formula, space group, case, theory, result
Sr2CdPBi, #11, cell parameters taken from Sr2ZnPBi, DFT (LDA), computed E_gap 0.00 eV
SrEu4Ag5, #123, cell parameters taken from SrCa4Ag5, DFT-HSE06, computed E_gap 0.00 eV
Rb2SCl4Br2, #139, -, DFT-HSE06, computed smallest direct gap 2.911 eV; hole conductivity effective mass (directional harmonic mean) 1.460 m₀
Ge6Se5Te, #12, -, DFT-PBEsol, V/N 22.1 Å³ per atom